First-principles data

Formula  Symmetry  Case  Functional  Remark  Result
zinc- and tantalum-codoped wurtzite GaN, with 16.7% and 8.33% of cation sites occupied, respectively  -  zero pressure, single Ga₃₆Zn₈Ta₄N₄₈ SQS realization, lowest switching path found with all atoms free to move independently, 48 f.u.  HSE06 on r2SCAN+rVV10 geometries  -  calculated energy band gap (at the transition state) 2.62 eV
Heusler Pd2HfAl  Fm-3m  -  HSE06 hybrid DFT  not checked against measurements; the lattice has imaginary phonons at 295 K in one or more functionals  resistivity–mean free path product, constant-λ approximation 11.7 ×10⁻¹⁶ Ω m²
TiSi  Pnma, No. 62  V_Si–B complex, B with 2 Si and 7 Ti neighbors, incl. Si vacancy formation, μ_B from B₂H₆ with H₂ as product, μ_Si from pure Si  PBEsol on rescaled r2SCAN geometries  not checked against measurements  solution energy without ZPE correction 0.71 eV; dissolution energy with r2SCAN zero-point correction 0.35 eV
Si (Fd-3m) with Al on 3.12% of the Si sites (1.5×10²¹ cm⁻³)  -  periodic array of neutral dopants, at the undoped r2SCAN lattice, no spin-orbit coupling  HSE06 on r2SCAN geometries  this method missed its lab check  calculated carrier-induced bandgap shift at matched hole density (undoped host, uniform neutralising background) 0.004 eV; optical mass m_opt with the acceptors replaced by host atoms and jellium at the same hole count 0.393 m₀; unscreened plasma energy of the pristine host with as many holes and a uniform compensating background charge 2.33 eV
monoclinic HfO2  P21/c  interstitial Fe, charge +1, spin 3/2, about Ci symmetry, nucleus: Hf with 7 O at 2.03 to 2.26 Å, 4.68 Å from the atom with the most spin, mean of 2 alike  PBEsol on HSE06 geometries  -  spin density integrated over the atom's Voronoi cell 0.003 electrons
wurtzite GaN  P63mc  interstitial N, net spin 1 μB at charge 0 and 0 μB at charge -1  HISS  -  ΔQ in the one-dimensional configuration coordinate diagram (0/-1) 1.60 amu^½ Å; maximum atomic displacement between charge states 0 and -1 0.13 Å
amorphous InGaZnO₄ quenched at 3 K/ps  -  Zn atom (bonded to 4 O at 1.90 to 2.08 Å), sample 7, generated by quenching, no defect introduced  r2SCAN meta-GGA  such values missed their lab check; a learned potential made the glass  ⁶⁷Zn C_Q -23.7 MHz; EFG asymmetry parameter η 0.65
gallium zinc oxide (amorphous, 1 Ga per 5 Zn)  -  Zn atom (bonded to 4 O; 2.49 Å from the defect) at interstitial H (charge +1; as a hydroxyl; nearest metals Zn at 2.4 Å, Zn at 2.5 Å, Zn at 2.5 Å, Zn at 2.6 Å and Zn at 2.6 Å)  r2SCAN meta-GGA  such values missed their lab check; a learned potential made the glass  ⁶⁷Zn C_Q -21.4 MHz; EFG asymmetry parameter η 0.63
amorphous Si3N4 with 4.3 NH2 and 4.3 NH per nm²  -  reaction N-H* + HfCl4 → N-HfCl3* + HCl at a full inhibitor layer of hexafluoroacetylacetone (enol) (bound by Hhfac + NH2* → C5HO2F6* + NH3; 1.7 per nm²), 1.16 nm² cell  HSE06-D3(BJ)//r2SCAN+rVV10  not checked against measurements; its edge-sharing tetrahedra may be unusually reactive; one patch of a glass that a learned potential made; the slab has a lower form  transition-state energy relative to the separated reactants 0.93 eV; activation energy from the adsorbed state 1.76 eV; ETS(inhibited) − ETS(uninhibited), each at its best site 2.42 eV; ΔE_rxn (separated reactants → adsorbed products) 0.61 eV; reaction energy to the fully separated products, referenced to the separated reactants 0.16 eV
Mo(110) (clean) vs. a-Ta₂O₅ (4.7 OH nm⁻²)  -  initial uptake of tricarbonyl(cycloheptatriene)molybdenum with no inhibitor, precursor partial pressure 10 Pa  transition-state theory on r2SCAN+rVV10 (no better than guessing on published processes)  this method missed its lab check on sticking probabilities; first steps on ideal surfaces, not a film's selectivity; one patch of a glass that a learned potential made; the limits are for a further step that takes 1 s or no time; the slab has a lower form; this approach missed its lab check on selectivity; uptake on Mo(110) may be too high  lower bound on the orders of magnitude by which uptake is faster on Mo(110) than on Ta₂O₅ at 150 °C 0.0; lower bound on the orders of magnitude by which uptake is faster on Mo(110) than on Ta₂O₅ at 250 °C 4.9; lower bound on the orders of magnitude by which uptake is faster on Mo(110) than on Ta₂O₅ at 350 °C 5.0; orders of magnitude by which uptake on Mo(110) is faster than on Ta₂O₅ at 150 °C, upper limit 8.6; orders of magnitude by which uptake on Mo(110) is faster than on Ta₂O₅ at 250 °C, upper limit 8.9; orders of magnitude by which uptake on Mo(110) is faster than on Ta₂O₅ at 350 °C, upper limit 8.6
ZnO  -  complex formed by the zinc vacancy and a copper-for-zinc substitution, charge +1, spin 2, about C1 symmetry, nucleus: O with 1 Cu at 1.90 Å and 3 Zn at 2.01 to 2.03 Å, 1.9 Å from the atom with the most spin, mean of 2 alike  r2SCAN on HSE06 geometries  the ground state is unsure; sensitive to the k-mesh; in a test radical the isotropic part was over 25% off the all-electron value  ¹⁷O A_iso -13.8 MHz; ¹⁷O anisotropic HFCC A_aniso (A∥ = A_iso + 2A_aniso) -7.86 MHz
bare Cu(111)  -  Cl atom (bonded to 3 Cu of the surface) of reacted SiCl2 (split into ClSi (on Cu) and Cl (on Cu)), coverage 1.14 per nm²  r2SCAN ΔSCF on r2SCAN+rVV10 geometries  its lab check passed, but had no case like this; other products may be lower  EB(Cl 2p3/2) (EF = 0, calibrated to one experimental line) 198.33 eV
amorphous phase of In-Ga-Zn-O with 2:1:1 cation stoichiometry  -  Zn atom (bonded to 4 O; 3.88 Å from the defect) at an O vacancy (charge +2; the missing O was bonded to 1 In, 2 Ga and 1 Zn; nearest metals Ga at 2.1 Å, Ga at 2.2 Å, In at 2.7 Å, Ga at 3.0 Å and Zn at 3.1 Å)  HSE06 on r2SCAN geometries  such values missed their lab check; a learned potential made the glass; includes a lasting rearrangement of the glass  ⁶⁷Zn C_Q 20.4 MHz
two-atom system of uncharged O and Xe in free space  -  lowest electronic state identified  scalar-relativistic r2SCAN  -  highest occupied molecular orbital energy at a separation of 1.8 Å -6.23 eV; highest occupied molecular orbital energy at a separation of 2 Å -6.28 eV; highest occupied molecular orbital energy at a separation of 2.2 Å -6.69 eV; highest occupied molecular orbital energy at a separation of 2.4 Å -6.94 eV; highest occupied molecular orbital energy at a separation of 2.6 Å -7.17 eV; highest occupied molecular orbital energy at a separation of 2.8 Å -7.39 eV
Al  Fm3̄m, No. 225  interstitial H paired with F sitting off-centre in the Al vacancy, cell with 108 lattice sites, solute–solute distance 2.66 Å, 1 bridging host atom, F 3-fold and H 4-fold coordinated to Al  PBEsol on rescaled r2SCAN geometries  not checked against measurements; takes r2SCAN's k-mesh correction, which is too large for this functional; may include binding to the vacancy beside F; the interaction reaches far, so further shells and periodic images may matter  pair binding energy (positive when binding is favorable) 0.009 eV
Hf(OMe)4 adsorbed on hydroxylated anatase TiO2(001), with 4.7 terminal OH per nm²  -  adsorbed without dissociation, 0.78/nm²  r2SCAN+rVV10  the real surface's reconstruction is left out  surface deformation energy 2.89 eV; adsorbate strain energy (distortion/interaction analysis) 2.63 eV; interaction energy of the strained adsorbate and surface in the distortion/interaction analysis -8.31 eV; adsorption energy contribution from nonlocal vdW correlation -0.92 eV
adsorbate-free Rh(111)  -  C atom (in C6H18N3Sn; bonded to 3 H and N; one of 6 alike) of reacted Sn(NMe2)4 (split into C6H18N3Sn (on Rh) and C2H6N (on Rh)), areal coverage of 1.01 per square nanometer  RPBE ΔSCF on r2SCAN+rVV10 geometries  not checked against measurements; other products may be lower  Fermi-referenced carbon 1s binding energy plus the adsorbate-free surface's work function, minus the 1s binding energy of carbon bonded to 3 H and N in gaseous Sn(NMe2)4 -0.78 eV
amorphous phase of In-Ga-Zn-O with 4:2:3 cation stoichiometry  -  In atom (neighbours O at 2.09, 2.12, 2.14, 2.21 and 2.42 Å; nearest metal In at 3.07 Å; 4.55 Å from the defect) at an O vacancy (charge +1; the missing O was bonded to 4 In; nearest metals In at 2.2 Å, In at 2.3 Å, In at 2.4 Å, In at 2.5 Å and In at 3.2 Å)  HSE06 on r2SCAN geometries  not checked against measurements; a learned potential made the glass; it may ionize in a larger cell; this method's Ga and In couplings were 30 to 70% too small in two measured radicals; the isotropic part lacks core polarization; this form is never the stable one in HSE06  A_iso(¹¹⁵In) 344 MHz; ¹¹⁵In hyperfine coupling tensor principal component (smallest in magnitude) 341 MHz; A_mid(¹¹⁵In) (hyperfine principal value of intermediate magnitude) 341 MHz; ¹¹⁵In hyperfine interaction along the principal axis of strongest coupling 350 MHz
the gas-phase reaction InH2Br → InH2 + Br  -  -  a collision-limit estimate on PBE0-D3(BJ)  not checked against measurements  log10 of the upper-bound first-order rate constant (s⁻¹) in the high-pressure limit at 200 °C -23.2; log10 of the upper-bound first-order rate constant (s⁻¹) in the high-pressure limit at 300 °C -16.4; log10 of the upper-bound first-order rate constant (s⁻¹) in the high-pressure limit at 400 °C -11.6
Mo(CO)₆* → Mo(CO)₅* + CO* on Si-terminated Mo₃Si(110)  -  -  harmonic transition-state theory on RPBE//rev-vdW-DF2  a bond is so stretched that an adsorbate may be little more than its pieces  lg(k_rev/s⁻¹) at 300 °C, site-normalised, unit coverages -10.7
GaAs  -  vanadium-for-gallium substitution, total magnetization (μB): 2 for q = 0, 3 for q = -1  HSE06 hybrid DFT  such energies were too low in their lab check  vertical optical ionization energy, electron to the conduction band, initial charge state -1 0.35 eV; vertical photoluminescence energy for hole capture at charge -1 1.00 eV; vertical photoionisation energy for hole release from charge state 0 1.34 eV
the gas-phase reaction Sn(CH2SiMe3)Cl3 → SnCl3 + CH2SiMe3  -  -  ωB97M(2)//PBE0-D3(BJ)  -  enthalpy of bond dissociation at 298 K 303.6 kJ mol⁻¹
amorphous phase of In-Ga-Zn-O with 5:1:3 cation stoichiometry  -  O atom (bonded to 2 In and 2 Zn; 2.90 Å from the defect) at an O vacancy holding one H (charge -1; as H on metal; the missing O was bonded to 2 In, 1 Ga and 1 Zn; nearest metals In at 1.8 Å, In at 1.9 Å, In at 2.7 Å, In at 3.3 Å and Ga at 3.6 Å)  r2SCAN meta-GGA  such values missed their lab check; a learned potential made the glass; it may ionize in a larger cell; metals trap two of the electrons, and in HSE06 such forms are almost never as stable as charge +1  ¹⁷O quadrupolar coupling constant C_Q -1.83 MHz; EFG asymmetry parameter η 0.89
Os  P6₃/mmc, No. 194  free-standing (112̄0) nanofilm (thickness 1.78 nm), 13-atomic-layer film with current flowing along [0001] at 300 K  PBEsol + non-self-consistent spin-orbit coupling on rescaled r2SCAN geometries  not checked against measurements; the relaxation wasn't fully converged; functionals differ widely on its moments  Sharvin conductance per unit width with EF shifted by -0.2 eV 17.5 G₀/nm; Sharvin conductance per unit width with EF shifted by -0.1 eV 17.7 G₀/nm; Sharvin conductance per unit width with EF shifted by +0.1 eV 17.9 G₀/nm; Sharvin conductance per unit width with EF shifted by +0.2 eV 17.7 G₀/nm
amorphous HfO2 on amorphous SiO2  -  O atom (bonded to 1 Si at 1.65 Å and 2 Hf at 2.14 to 2.32 Å; 2.3 Å from the defect's centre; 1.2 Å into the amorphous HfO2 from the interface) at an O vacancy (charge +2; 2.7 Å into the amorphous HfO2 from the interface) in a stack  HSE06 hybrid DFT  one small model of the interface; includes a wider rearrangement of the stack  q_IAO(O) in the ground state -0.88 e
reaction Ir(EtCp)(cod)* → Ir(cyclo[C(CHCH3)CHCHCHCH])(cod)* + H* on Ir(111) precovered with 0.6 (EtCp) per nm²  -  1.61 nm² cell, cod: 1,5-cyclooctadiene  rev-vdW-DF2  this method missed its lab check on clean surfaces' barriers; any barrier to entering the layer is left out  transition-state energy relative to the gas-phase reactant -0.49 eV
hydroxylated α-Al₂O₃(0001) with 15.3 bridging OH/nm²  -  reaction O-H* + Ta(NMe2)5 → O-Ta(NMe2)4* + HNMe2 (first ligand exchange), 1.37 nm² surface cell  r2SCAN+rVV10  not checked against measurements  E_ads of the unreacted molecule (negative = bound) -0.90 eV; reaction energy for the lowest-energy site found, between separated reactants and separated products -0.92 eV; reaction energy to the adsorbed product state, referenced to the separated reactants, before desorption 0.30 eV
t-HfO₂ (101) slab in vacuum (P42/nmc, 6 cation layers)  -  indexed on a 3.6 × 3.6 × 5.2 Å cell, bare, doped with 1 Al for Hf and 1 F for O per 45 Å² cell, dopants in the second cation layer  r2SCAN on r2SCAN+rVV10 geometries  the same calculation in r2SCAN+rVV10 missed its lab check; the doped film is only metastable; the doped film is only metastable with the dopants in the middle  E_seg (referenced to the film center, negative if favorable) -0.366 eV per Al
HfO₂:Zr in the polar orthorhombic phase at 50% cation substitution, the dopants filling adjacent (010) cation planes in turn  -  zero external stress, Hf₁₆Zr₁₆O₆₄ periodic cell, one domain, index 1 for the long axis and 3 for the polar axis, pointing along P relative to fluorite  DFT-LDA  not checked against measurements  piezoelectric tensor element e33 -1.62 C/m²; piezoelectric tensor element e31 -1.23 C/m²; piezoelectric tensor element e32 -1.52 C/m²; piezoelectric tensor element e15 -0.17 C/m²; piezoelectric tensor element e24 0.74 C/m²
amorphous SiO₂ with a surface OH density of 4.1 nm⁻²  -  etch step (*O)SiF3 + CH2F2(g) → *OCH2F + SiF4(g) (CH2F2 breaking the last Si-O back bond; once the site has reacted with 2 HF), initial d(Si-F) = 1.56, 1.57, 1.57 Å and d(Si-O) = 1.60 Å at the reacting Si, 1.60 Å bond broken, cell area 1.45 nm²  HSE06-D3(BJ)//r2SCAN+rVV10 with a CCSD(T) cluster correction  not checked against measurements; one patch of a glass that a learned potential made; one site of one small amorphous model; the surface is metastable, as it has a lower form  adsorption energy ΔE_ads of the unreacted species (more negative = more strongly bound) -0.29 eV; E_rxn (non-interacting products minus non-interacting reactants) 0.11 eV; E(adsorbed products) − E(separated reactants) -0.22 eV
N at the coincidence interface of Mo(110) with N-terminated WC-type TaN(0001)  -  1 solute per 1.05 nm², 15:14 surface unit cell match, twist angle 0.4°, TaN strain 1.4% and -0.7%  DFT (PBEsol)  the same calculation in r2SCAN missed its lab check; an idealized interface, with no sites tried inside the TaN; the fracture surfaces are metastable  solute-induced change in the work of separation per solute atom in the Rice-Wang model, solute on the TaN side after fracture (negative = embrittling) 2.63 eV
SiBr₂Cl₂_ads → SiBrCl₂_ads + Br_ads on silicon-terminated tetragonal MoSi₂(112)  -  -  rev-vdW-DF2  not checked against measurements  surface reaction energy ΔE, each adsorbate in its own cell -1.55 eV